Zr3S4Se2 (P-3m1), P substituting for Se, 1 in 14 | r2SCAN+D3(BJ) | substitution energy E_sub: 2.45 eV
Ca2Pd3Sb (P63/mmc), substitutional Sn impurity at the Sb site, on 1 of 6 sublattice sites | AM05 (remark: doubtful: it includes the strain energy of another functional's geometry) | substitution energy E_sub: 0.26 eV
Pd9Ag2Sn (P4/mmm), In substituting for Sn, 1 in 4 | PBEsol | substitution energy E_sub: 0.25 eV
WSi7C8 (Pm), N substituting for C (site 2 of 8), 1 in 16 | OFR2 (remark: doubtful: it includes the strain energy of another functional's geometry) | substitution energy E_sub: -0.49 eV
Sr4SiGe3 (Pmm2), substitutional Al impurity at the Ge site (site 1 of 3), on 1 of 12 sublattice sites | SG4 (remark: doubtful: it includes the strain energy of another functional's geometry) | substitution energy E_sub: 0.84 eV
Li2PtH6 (Fm-3m), In substituting for Pt, 1 in 8 | r2SCAN+D3(BJ) | substitution energy E_sub: 6.15 eV
YIr2Si2 (Cmme), substitutional Ta impurity at the Y site, on 1 of 6 sublattice sites | r2SCAN | substitution energy E_sub: 3.14 eV
BiTaO4 (P-1), Zr substituting for Bi (site 2 of 2), 1 in 4 | HSE06 (remark: doubtful: it includes the strain energy of another functional's geometry) | substitution energy E_sub: -4.06 eV
Sn3Ge4S3Se4 (Cm), Al substituting for Ge (site 2 of 4), 1 in 12 | SOGGA (remark: doubtful: it includes the strain energy of another functional's geometry) | substitution energy E_sub: -0.34 eV
YNi4Zn8 (C2/m), substitutional Pt impurity at the Ni site, on 1 of 8 sublattice sites | rMS-RPBEl (remark: doubtful: it includes the strain energy of another functional's geometry) | substitution energy E_sub: -0.85 eV
CaY2Al9 (R-3m), substitutional Lu impurity at the Y site, on 1 of 8 sublattice sites | HSE06 | substitution energy E_sub: 0.22 eV
PtCuZn3Sn2 (P63/mmc), substitutional Mg impurity at the Sn site, on 1 of 12 sublattice sites | r2SCAN (remark: doubtful) | substitution energy E_sub: -0.89 eV
epsilon-FeSi-type NiSi, substitutional Bi impurity at the Si site, on 1 of 16 sublattice sites | PBEsol | substitution energy E_sub: 3.23 eV
Mg3ZrCu4 (R-3m), substitutional Mo impurity at the Zr site, on 1 of 4 sublattice sites | r2SCAN+SOC (remark: doubtful: it includes the strain energy of another functional's geometry) | substitution energy E_sub: 1.63 eV
RuFeIr6 (P4/mmm), substitutional Ni impurity at the Ru site, on 1 of 4 sublattice sites | r2SCAN (remark: doubtful) | substitution energy E_sub: 0.56 eV
Sc2HfRh9 (P4/mmm), substitutional Zr impurity at the Sc site, on 1 of 8 sublattice sites | MACE-MPA-0 (machine-learned potential) | substitution energy E_sub: -0.32 eV
L12 Pt3Ag, substitutional Ta impurity at the Pt site, on 1 of 24 sublattice sites | r2SCAN | substitution energy E_sub: -2.32 eV
La2Pd4Sn3Ge (C222), Mg substituting for Sn (4-fold site), 1 in 9 | SevenNet-l3i5 (machine-learned potential) | substitution energy E_sub: 0.09 eV
W2MoReS8 (Imm2), substitutional Sb impurity at the W site, on 1 of 4 sublattice sites | rVV10 | substitution energy E_sub: 4.85 eV
CaPdSn (P31m), substitutional Cu impurity at the Pd site (next to 6 Ca and 3 Sn), on 1 of 9 sublattice sites | r2SCAN | substitution energy E_sub: 1.27 eV
FrTlCl3 (Fm-3m), substitutional Ga impurity at the Tl site (site 1 of 2), on 1 of 8 sublattice sites | PET-MAD-S 1.6 (machine-learned potential) | substitution energy E_sub: -1.27 eV
SrMgIrGe2 (I-4m2), substitutional Sb impurity at the Ge site, on 1 of 10 sublattice sites | PET-OMAD-S (machine-learned potential) | substitution energy E_sub: -0.01 eV
HfTaSe (P4/nmm), W substituting for Ta, 1 in 8 | PET-OMat-S (machine-learned potential) (remark: doubtful: it includes the strain energy of another functional's geometry) | substitution energy E_sub: 0.23 eV
Y8GeP3Te4 (R-3m), I substituting for Te (site 1 of 2), 1 in 8 | r2SCAN+rVV10 | substitution energy E_sub: 0.81 eV